Simulation summary

a-InGaZnO$_{4}$ (cooling rate 270 K/ps), O atom (neighbours Zn at 1.96 Å (which has 4 O), In at 2.03 Å (5 O), In at 2.13 Å (6 O)), pristine, quenched model 6, 1 eV broadening, energies calibrated against the measured ZnO peak | r²SCAN with a full core hole (remark: not checked against measurements; a learned potential made the glass) | oxygen K-edge photoabsorption cross section at peak 1 of 3 0.67 Mb | σ$_{peak}$ (O K-edge, 2nd of 3 peaks) 0.75 Mb | σ$_{peak}$ (O K-edge XAS, peak 3 of 3) 0.92 Mb
amorphous SiO2 with 4.1 OH per nm², band of the antisymmetric Si-O stretch of O bonded to two Si (one mode per cell) at the reacting site before the step O-H* + O-Si(nPr)Cl2* → (O)2Si(nPr)Cl* + HCl (earlier: Si(nPr)Cl3 binds at O-H and loses Cl as HCl), 1.5 nm² cell | r²SCAN+rVV10 (remark: not checked against measurements; one small patch, and a learned potential made the glass) | infrared intensity I$_{⊥}$ (per cell, field perpendicular to the surface plane) 230 km/mol
hydroxylated anatase TiO2(001), with 4.7 terminal OH per nm², surface Ti atom (bonded to 4 O, and to 2 F of the adsorbate; 1.6 Å below the adsorbate-free surface's top heavy atom) beside reacted NF3 (split into NO (with O from the slab, with no bond to the surface) and 3 × F (on Ti)), coverage 0.78 per nm² | r²SCAN+rVV10 (remark: the real surface's full reconstruction is left out; other products may be lower) | shortest Ti-O bond distance 1.75 Å | longest Ti–O bond 2.06 Å | distance from Ti to the nearest F atom of the adsorbate 1.87 Å | largest Ti(surface)–F(adsorbate) bond distance 2.01 Å
reaction Ru(C6H6)(tmm)* → Ru(C6H6)* + tmm* on Ru(0001) precovered with 3.1 tmm per nm², 1.59 nm² cell, tmm: trimethylenemethane | harmonic transition-state theory on rev-vdW-DF2 (remark: this method missed its lab check on clean surfaces' barriers; only an estimate, as no saddle converged; may be too fast, as any rise to the separated fragments isn't counted) | log10 of the forward rate constant in s⁻¹ at 200 °C -54.2 | log10 of the forward rate constant in s⁻¹ at 300 °C -42.4 | log10 of the forward rate constant in s⁻¹ at 400 °C -34.1 | common logarithm of the reaction probability per surface collision from the gas phase at 300 °C, layer blocking not included -55.0
the reaction Al(CH3)2(Cp)* → Al(CH3)2* + (Cp)* on Al/Cu-terminated θ-CuAl2(101) | rev-vdW-DF2 | Al-C separation at the saddle point for the dissociating bond 2.88 Å | rigid-slab imaginary frequency at the first-order saddle point, given as a positive number 89 cm-1 | total net Bader charge of the adsorbed species in the TS geometry -0.16 e | E$_{ZPE}$(TS) − E$_{ZPE}$(IS) -0.02 eV
single Nb atom on free-standing monolayer 1H-MoSe$_{2}$ with one Se of the top layer substituted by O | RPBE on r²SCAN+rVV10 geometries (remark: not checked against measurements; a trap on the path costs more to leave; from below, a trap on the path costs more to leave; the highest hop lies on one face, not in the crossing; assumes that the spin changes freely) | permeation barrier through the sheet from the upper side, relative to the adsorption site where the atom lands 0.85 eV | E$_{a}$ for penetration of the sheet from below, from the landing site 0.28 eV
alpha-alumina [R-3c], Tc substituting for Al, charge +2, spin 1, about C1 symmetry, nucleus: Al with 6 O at 1.84 to 1.96 Å, 3.32 Å from the atom with the most spin | HSE06 (remark: the isotropic part lacks core polarization) | isotropic hyperfine parameter a for ²⁷Al 6.79 MHz | ²⁷Al dipolar hyperfine coupling b (A$_{∥}$ = a$_{iso}$ + 2b) 1.07 MHz
baddeleyite (zirconia), Ti-O pair (Ti$_{\mathrm{Zr}}$–O$_{\mathrm{i}}$), charge -1, spin 1/2, about C1 symmetry, nucleus: Zr with 7 O at 2.06 to 2.28 Å, 3.2 Å from the atom with the most spin | PBEsol on HSE06 geometries (remark: this charge is never the stable one; the isotropic part lacks core polarization) | axial hyperfine parameter b of ⁹¹Zr (defined by A∥ = a + 2b) 0.21 MHz
Cl* on Si-terminated Mo$_{3}$Si(110) with Mo preadsorbed at a coverage of 17.7 nm⁻², surface cell area 1.35 nm² | optB88-vdW//rev-vdW-DF2 (remark: the same calculation in rev-vdW-DF2 missed its lab check on clean surfaces) | E$_{ads}$ (negative if bound) -5.15 eV | coverage-induced change in adsorption energy from the clean surface (positive if weaker) -1.84 eV
gas-phase dissociation IrCp(vtms) → Ir(vtms) + Cp, vtms: vinyltrimethylsilane | ωB97M-V//ωB97X-D3(BJ) (remark: not checked against measurements) | bond cleavage energy at 0 K 4.26 eV
the first transition state in the aqueous oxidation of the Si-Ge bond of SiF3-Ge(SiH3)3 (a cluster model of SiGe) by peracetic acid, 3 further explicit waters, etchant at 1 mol/L, multistep oxidation; at this point: Si-O forms and H transfer | ωB97M-V/SMD//B3LYP-D4 | WBI(Si–Ge_leaving) 0.90 | intrinsic atomic orbital partial charge on the central silicon atom 1.69 e | intrinsic atomic orbital (IAO) charge of the departing germanium -0.37 e | WBI(Si–O, forming) 0.28
Ag atom dissolved interstitially in amorphous Ir$_{45}$Ta$_{55}$, largest interstitial voids as initial sites, relaxed, arithmetic mean over sites | RPBE on r²SCAN geometries (remark: the same calculation in r2SCAN missed its lab check; a learned potential made the glass; other atoms move most in some hops; single hops understate the barrier to diffusion) | lowest hopping barrier (single jump) 2.12 eV
outward diffusion of O at the ferromagnetic Co(0001) surface, the most weakly bound atom of an adsorbed layer of 4.2 O atoms/nm² (2 per cell), with the others left on the surface, from its most stable site 2.15 to 4.3 Å deep to that up to 2.15 Å deep | RPBE + harmonic transition-state theory on rescaled rev-vdW-DF2 geometries and vibrations (remark: not checked against measurements; a lower route may have been missed) | log₁₀(k/s⁻¹) at 200 °C -1.0 | log₁₀(k/s⁻¹) at 300 °C 1.4 | log₁₀(k/s⁻¹) at 400 °C 3.1
amorphous phase of In-Ga-Zn-O with 5:1:3 cation stoichiometry, Ga atom (bonded to 4 O; 3.88 Å from the defect) at an O vacancy (charge 0; the missing O was bonded to 2 In, 1 Ga and 1 Zn; nearest metals In at 1.7 Å, In at 1.9 Å, Zn at 2.6 Å, Ga at 3.2 Å and Ga at 3.3 Å) | HSE06 on r²SCAN geometries (remark: such values missed their lab check; a learned potential made the glass) | nuclear quadrupole coupling constant C_Q of ⁷¹Ga -11.5 MHz
a Si vacancy near the interface of SiO2 on relaxed Si0.5Ge0.5(001), 3.3 Å into the Si0.5Ge0.5 from interface 2, at a site bonded to 2 Ge + 2 Si | HSE06 (remark: one site in one model) | net spin moment, q = +1 1 μB | shortest Ge-Ge distance across the vacancy in charge state +1 2.80 Å | largest local magnetic moment by Hirshfeld analysis, on Si, charge state +1 0.56 μB
aqueous cleavage of the Si-O bond of Si(CH3)2-O in the ring Si(CH3)2O(SiH2O) (a cluster model of a low-k organosilicate) by F⁻, associative pathway, 3 additional explicit waters, etchant concentration 1 mol/L | PBE0-D3(BJ)/SMD//B3LYP-D4 (remark: this method missed its lab check; the change with temperature is unreliable) | log10 of the pseudo-first-order Eyring rate constant per bond in s⁻¹ at 80 °C and 1 mol/L etchant 5.4
vanadium-doped germanium (Fd-3m) with a substitutional dopant concentration of 3.4×10²⁰ cm⁻³ (0.781 at.%), periodic dopants in charge state q = 0, undoped lattice parameters from r2SCAN, w/o SOC, CB edge taken as E$_{c}$(L) | TASK on r²SCAN geometries (remark: not checked against measurements) | average energy of the majority-spin V d states in the valence band relative to the VB edge -0.62 eV | bottom of the majority-spin V d level in the valence band (above the valence band edge) -0.81 eV | top of the majority-spin V d level in the valence band above the valence band edge -0.48 eV | electron occupancy of the resonant majority-spin V d level in the valence band 100 % | share on V of the majority-spin V d level in the valence band 60 %
(2×1)-reconstructed diamond(100), dimer atoms each terminated by one H, etch step (*C)2(*CH)CH + NF2(g) → (*C)2(*CH)C• + NHF2(g) (NF2• taking H), 1.01 nm² surface cell | HSE06-D3(BJ)//r²SCAN+rVV10 with a CCSD(T) cluster correction (remark: this method missed its lab check on barriers; semilocal DFT tends to lower or remove radicals' barriers) | E$_{act}$ (adsorbed reactants → TS) 1.18 eV | relative TS energy (separated reactants = 0) 1.09 eV | overall reaction barrier, taken as the greatest climb from any state to a later one on the energy profile including desorption 1.43 eV
beta-gallium oxide, C-H pair (C$_{\mathrm{O}}$–H$_{\mathrm{i}}$), O site, CN = 3 (Ga), d$_{avg}$ = 1.91 Å, M = 0 μB (q = +3), 1 μB (q = +2), metastable at q = +3 | HSE06 (remark: it has rearranged away from the named sites; one charge is never the lowest (negative U); the host also self-traps holes; such barriers missed their lab check, and real ones can be far lower) | classical barrier to hole trapping by the defect in charge state +2, from configuration-coordinate curves 0.02 eV | Marcus hole-capture barrier, q = +2 0.02 eV
monoclinic hafnium oxide [P2$_{1}$/c], Sr-vacancy pair (Sr$_{\mathrm{Hf}}$–Vac$_{\mathrm{O}}$), most stable geometry for each charge state | HSE06 (remark: the supercell may bias an open shell's anisotropy; not checked against measurements) | Fermi level above E$_{V}$ at which the stable charge state changes between -1 and -2, for a hydrostatic volume change of -1.5% 4.983 eV | Fermi level above E$_{V}$ at which the stable charge state changes between -1 and -2, for a hydrostatic volume change of +1.5% 4.905 eV | CTL (-1/-2) referenced to the valence band edge, -2% in-plane biaxial strain on (001) 5.111 eV | CTL (-1/-2) referenced to the valence band edge, +2% in-plane biaxial strain on (001) 4.813 eV | (-1/-2) charge transition level above the VBM at -1% strain under uniaxial stress along [100] 4.985 eV | (-1/-2) charge transition level above the VBM at +1% strain under uniaxial stress along [100] 4.889 eV
amorphous phase of In-Ga-Zn-O with 1:3:2 cation stoichiometry, O atom (neighbours Ga at 1.78 Å (which has 3 O), Zn at 2.01 Å (5 O), In at 2.12 Å (5 O); 2.69 Å from the defect) at an O vacancy holding one H (charge +1; as H on metal; the missing O was bonded to 2 Ga and 1 Zn; nearest metals Ga at 1.8 Å, Ga at 1.9 Å, Zn at 2.2 Å, Ga at 2.9 Å and Zn at 3.4 Å) | HSE06 ΔSCF on r²SCAN geometries (remark: not checked against measurements; a learned potential made the glass; without the cell's charged background, about 0.2 eV higher per unit of positive charge) | O 1s chemical shift in binding energy, referenced to the average of all O sites in the defect-free film 0.01 eV
BF$_{3}$_ads on platinum (111) | optB88-vdW//rev-vdW-DF2 (remark: the same calculation in rev-vdW-DF2 missed its lab check) | E$_{ads}$ (negative if bound) -0.28 eV | E$_{form}$ (ref. HF(g), BH$_{3}$(g), H$_{2}$(g)) -4.50 eV
Mo self-diffusion in bulk Mo | PBEsol (remark: the same calculation in r2SCAN missed its lab check) | migration barrier of the Mo self-interstitial 0.03 eV
the reaction Al(CH3CH(CH2)CH3)3F* → Al(CH3CH(CH2)CH3)2F* + CH3CH(CH2)CH3* on Al-terminated D023-ZrAl3(110) | harmonic transition-state theory on optB88-vdW//rev-vdW-DF2 (remark: the same calculation in rev-vdW-DF2 missed its lab check on barriers) | log10 of the forward rate constant in s⁻¹ at 200 °C 5.9 | log10 of the forward rate constant in s⁻¹ at 300 °C 7.1 | log10 of the forward rate constant in s⁻¹ at 400 °C 8.0 | log10 of the site-normalized backward rate constant in s⁻¹ at unit coverages, 300 °C 5.5